Simulation summary

At the r2SCAN molecular dynamics level, the recoil ejection of SO3 from the surface of monolayer of MoS2, then modified (S replaced by 2 O: 5.7 per nm²) (kick along the outward normal to the group SO3 as a whole with ligands that it shared with its neighbours, which has 1 S-O and 1 O-Mo bonds to the surface and whose S lies 0.71 Å below the highest atom, 1.40 nm² cell at 0 K, one trajectory after a recoil of 2.007 eV) (remark: may be off, as the trajectory didn't conserve energy well) shows a peak restoring force F_max on SO3 of 2.89 eV/Å, a SO3 displacement along the outward normal at peak force of 0.290 Å, an angle between the SO3 velocity and the surface normal at the moment of escape of 9 degrees, an in-plane COM kinetic energy of the outgoing SO3 as it escapes the surface of 0.01 eV, a rotational and vibrational kinetic energy of SO3 on leaving the surface of 0.35 eV and an E_kin of the slab at the instant the ejected SO3 clears the surface of 0.71 eV.